Simulation summary

wurtzite GaN in P63mc, Mg on Ga's site next to interstitial Be, in its lowest form at each charge
functional: HSE
remark: not checked against measurements
minimum principal component of the elastic dipole tensor, charge state +1, Fermi level at the valence band maximum (positive for expansion): 6.6 eV
intermediate principal value of the elastic dipole tensor (positive = expansive) for charge state +1, Fermi level at the VBM: 9.4 eV
largest principal elastic dipole component, q = +1, Fermi level referenced to and set at the VBM (positive sign for lattice dilation): 11.9 eV

bare Ru(0001), C atom (in C7H9; bonded to 2 H and 2 C) of the adsorbed product of the step Ru(EtCp)2 → Ru(EtCp)* + EtCp*, coverage 0.99 per nm²
functional: r²SCAN+rVV10
remark: the product may have lower forms
smallest bonded C–H distance: 1.10 Å
maximum C–H bond length: 1.14 Å
minimum C–C bond length: 1.50 Å
longest C-C bond distance: 1.52 Å
height z (z = 0 at the top heavy atom of the adsorbate-free surface): 2.7 Å

In-Ga-Zn oxide (amorphous, 2:1:2 metal atomic ratio), Ga atom (bonded to 5 O at 1.90 to 2.04 Å), pristine, quenched model 7
functional: r²SCAN with semicore states
remark: such values missed their lab check; a learned potential made the glass
C_Q(⁷¹Ga): 17.8 MHz

gaseous Si(OMe)3(dmae), name: (2-dimethylaminoethoxy)trimethoxysilane
functional: binary-encounter-Bethe (BEB) theory on Hartree-Fock orbitals with an ωB97M-V threshold
remark: not checked against measurements
total electron-impact ionization cross section at 70 eV: 28.5 Å²
total electron-impact ionization cross section at 100 eV: 28.5 Å²
total electron-impact ionization cross section at 200 eV: 23.5 Å²
total electron-impact ionization cross section at 500 eV: 14.1 Å²
total electron-impact ionization cross section at 1000 eV: 8.65 Å²

BiSbTe<sub>3</sub> in P2/m, Hf replacing Sb, alloy with an ordered atomic arrangement
functional: DD-RSH-CAM
remark: a further charge may be stable; this method missed its lab check
most positive stable charge: 1 e
lowest stable charge state: 0.00 e

(2×2) phase of fcc-site O on Pt(111) at 1/4 ML coverage, Ru atom (in C5H5Ru; bonded to 5 C, and to O and 2 Pt of the surface) of the adsorbed product of the step RuCp2 → Ru(C5H5)* + C5H5*, adsorbed at a surface density of 0.94 × 10¹⁴ per cm²
functional: PBEsol ΔSCF on r²SCAN+rVV10 geometries
remark: not checked against measurements; the program warned about the relaxation's electronic state; the product may have lower forms; less sure for a transition metal in a compound
core-level Ru 3d5/2 binding-energy shift (relative to Ru bonded to 10 C in gaseous RuCp2, after adding the adsorbate-free surface's work function): 0.32 eV

tetragonal rutile SnO<sub>2</sub>, defect pair of Al replacing Sn and Ta replacing Sn, charge +1, spin 1/2, about Cs symmetry, nucleus: Sn with 6 O at 2.03 to 2.25 Å, 2.25 Å from the atom with the most spin
functional: r²SCAN on HSE06 geometries
remark: the isotropic part lacks core polarization
isotropic ¹¹⁹Sn hyperfine coupling constant A<sub>iso</sub>: 101 MHz
¹¹⁹Sn dipolar hyperfine coupling T (A∥ = a<sub>iso</sub> + 2T): 5.28 MHz

zircon (ZrSiO<sub>4</sub>), Sr replacing Si
functional: DD-RSH-CAM
(0/2−) level relative to the valence band maximum: 3.58 eV
(0/2−) level's depth below the conduction band minimum: 4.42 eV

decomposition of SiH<sub>2</sub>I<sub>2</sub>* to SiHI<sub>2</sub>* + H* over silicon-terminated tetragonal WSi<sub>2</sub>(112) with preadsorbed fluorine (14.5 atoms/nm²), A = 1.24 nm²
functional: harmonic transition-state theory on r²SCAN+rVV10//rev-vdW-DF2
remark: the same calculation in rev-vdW-DF2 missed its lab check on clean surfaces' barriers; the layer has a lower arrangement that the search missed; the surface itself rearranges; counts from the reactant's rearranged layer; may include a further rebuilding of the surface; only an estimate, as no saddle converged
log10 of the reactive sticking probability at 300 °C, assuming no blocking by the layer: -13.8

rutile GeO2 (P42/mnm) with Ti on 2.08% of the Ge sites (7.5×10²⁰ cm⁻³), periodic array of neutral dopants, at the undoped r2SCAN lattice, no spin-orbit coupling
functional: TASK on r²SCAN geometries
remark: the same calculation in HSE06 missed its lab check; other states lie between the host-like edges
calculated dopant-induced band-gap change ΔE<sub>g</sub> between host-derived band edges: 0.094 eV

SiO<sub>2</sub> on the {0001} faces of 4H-SiC (structural model 4), C atom (bonded to 1 H at 1.08 Å and 3 C at 1.62 to 1.66 Å; 1.2 Å from the defect's centre; 0.9 Å into the 4H-SiC from the interface at the Si face (0001) of 4H-SiC) at a regular C-C bond with added 2 F (charge -2; 0.2 Å into the amorphous SiO2 from the interface at the Si face (0001) of 4H-SiC) in a stack
functional: HSE06 ΔSCF
remark: atoms' shifts narrowly missed their lab check; one small model of the interface; the passivant doesn't stay bonded at the defect
C 1s binding energy shift with respect to the same atom without the defect: -1.37 eV

β-Si3N4(0001) with 6.0 NH2 and 6.0 NH per nm², etch step (*N)2(*NH)SiCl + HF(g) + H2O(g) → (*N)2SiClF···*NH2 + H2O(g) (HF adding across the Si-N back bond (to *NH), with H2O as the proton's relay), 1.50 nm² cell
functional: r²SCAN+rVV10
highest occupied orbital energy of the initial slab on the absolute vacuum scale: -4.51 eV
E<sub>LUMO</sub> (slab, before reaction, vs. vacuum): -0.60 eV